According to HSE, the oxygen vacancy (V_O) close to the interface of arsenic-terminated In0.5Ga0.5As(001) with Al2O3 (1.8 Å into the amorphous Al2O3 from interface 1, the upper As-terminated (001) face of In0.5Ga0.5As against Al2O3, at a site bonded to 4 Al) (remark: one site in one model) has a net spin moment, q = -2 of 0.00 Bohr magnetons and a minimum aluminum–aluminum separation across the vacancy in the -2 charge state of 2.47 Å.

At the HSE level, an O vacancy near the interface of GeO2 on Ge(110) (5.2 Å into the amorphous GeO2 from interface 1, at a site bonded to 2 Ge) (remark: one site in one model) shows a net spin moment, q = 0 of 0.00 Bohr magnetons and a minimum germanium–germanium separation across the vacancy in the 0 charge state of 2.58 Å.